single adatom of W at a step of type A (square microfacet) on Mg(0001) by RPBE (remark: the same calculation in r2SCAN+rVV10 missed its lab check on metal adatoms; the adatom is metastable, as it's lower once it enters or rearranges the surface) → adsorption energy at the step's foot, from the free atom (negative if bound) -3.116 eV
single adatom of Zn at a step of type A (square microfacet) on Al(111) by RPBE (remark: the same calculation in r2SCAN+rVV10 missed its lab check on metal adatoms) → adsorption energy at the step's foot, from the free atom (negative if bound) -0.87 eV